- SnFe4Hf2C [P4/mmm, no. 123]: GGA-PBEsol (remark: doubtful) D(E) averaged from about 0.2 eV below to about 0.2 eV above EF 0.235 states/eV per atom